KCsH2I4 (I422, #97) was studied in TPSSh, where its calculated smallest direct gap equals 4.666 eV.

rutile ZnF2 (P42/mnm) was studied in HSE06@PBE, where its calculated smallest direct gap equals 6.099 eV. Experiment gives it a band gap of 7.0 eV.

intermetallic CrRh2Sn (I4/mmm, #139) was studied in SevenNet-0 (machine-learned potential), where its volume equals 15.5 Å³/atom.

Within DFT-r2SCAN, Ag3AuAl4 (I4mm) is found to have a density of 7.915 g/cm³, a mean distance to the nearest neighbour of 2.686 Å, a lattice constant a of 4.909 Å, a lattice constant c of 10.94 Å, a mean distance from Au to its 6 nearest neighbours of 2.707 Å and a mean distance from Ag to its 6 nearest neighbours of 2.733 Å.

NbAg4 (I4/m) (-1% biaxial strain in the (001) plane) was studied in DFT-r2SCAN, where its lattice constant a equals 6.351 Å, its lattice constant c equals 4.254 Å, its density equals 10.15 g/cm³, its mean distance to the nearest neighbour equals 2.831 Å, its shortest distance from Nb to its first shell of neighbours equals 2.839 Å and its longest distance from Nb to its first shell of neighbours equals 2.920 Å.

Within LAK, Ti4BN3 (Pm-3m, #221) is found to have a density of states within about 0.2 eV of the Fermi level of 0.341 states/eV per atom.

Within r2SCAN-L, intermetallic Ca6Ni3Pd2Rh (Immm, #71) is found to have a density of states within about 0.4 eV of the Fermi level of 0.534 states/eV per atom.

Within DFT-r2SCAN, scandium indium selenide (ScInSe2) (P63/mmc, #194) (+1% biaxial strain in the (0001) plane) (remark: without LO-TO splitting) is found to have a highest zone-center phonon of 287 cm-1.